Q: What does r2SCAN give for NbNiPt5 (P4/mmm)?
A: The Curie temperature is 195 K, the mean field temperature is 289 K and the Curie Weiss temperature is 289 K.

Q: What does r2SCAN give for the Mössbauer hyperfine parameters of 193Ir in Ca2IrN2 (I4/mmm)?
A: The quadrupole splitting (Ir) is -10.66 mm/s, the field gradient Vzz (Ir) is -69.1 ×10²¹ V/m² and the field gradient's asymmetry (Ir) is 0.00.

Q: What does r2SCAN give for Li2IrO3 (C2/c)?
A: The elastic constant (C44) is 88.4 GPa, the elastic constant (C55) is 70.2 GPa, the elastic constant (C66) is 85.1 GPa, the elastic constant (C15) is -16.6 GPa, the elastic constant (C25) is 11.6 GPa and the elastic constant (C35) is -23.1 GPa.

Q: What does r2SCAN give for HfPdPtCu (I-4m2)?
A: The field gradient Vzz (Hf) is -8.32 ×10²¹ V/m², the quadrupole coupling size (Hf) is 678 MHz and the highest NQR line (Hf) is 145 MHz.

Task: estimate the HSE06 result for Al vacancy in ScAl3C3 (P63/mmc) (site 4f at 1/3 2/3 0.63).
Answer: transition level above valence band (+3/-3) 0.21 eV and transition level below conduction band (+3/-3) 0.53 eV

Task: estimate the r2SCAN result for the Mössbauer hyperfine parameters of 197Au in Sr2Au2Zn3 (C2/m).
Answer: quadrupole splitting (Au) 2.29 mm/s, field gradient Vzz (Au) 21.3 ×10²¹ V/m² and field gradient's asymmetry (Au) 0.29

Q: What does r2SCAN+SOC give for Mn2Ni3Zn (P4/mmm)?
A: The orbital moments (spins along c, Mn) is 0.014 μB and the orbital moments (spins along a, Mn) is 0.013 μB.

Q: What does r2SCAN give for Ba2MgTaO6 (Fm-3m)?
A: The spin wave stiffness is 707 meV Å² and the exchange stiffness is 2.1 pJ/m.